First-principles data

## rock-salt SrSe, -3.6% (001) biaxial strain
PBEsol results
volumetric mass density: 4.943 g/cm3
⟨dNN⟩: 2.989 Å
shortest bond length from Se to its first coordination sphere: 2.989 Å
d_max from Se to its first coordination shell: 3.132 Å
(001) out-of-plane strain: 1.018 %
measured: unstrained SrSe (Fm-3m): density 4.544 g/cm³

## SiC in P3m1, +0.75% biaxial strain in the (0001) plane
PBE results
calculated minimum direct band gap: 2.358 eV
measured: unstrained SiC (3C, F-43m): smallest direct gap 5.8 eV (X5v-X1c critical point transition, assigned with band calculation, reflectivity)

## LiI in Fm-3m, -1.5% biaxial strain in the (001) plane
PBE results
orientationally averaged effective hole mass (harmonic average): 0.639 m₀

## purple plague (Al2Au) in Fm-3m
RPBE results
DOS near EF (about ±0.2 eV): 0.303 states/eV per atom
average electron speed at the Fermi level: 10.89 10⁵ m/s
intraband plasma frequency ωp (isotropic average): 7.603 eV
direction-averaged resistivity scaling figure of merit (ρ0λ): 10.14 10⁻¹⁶ Ω m²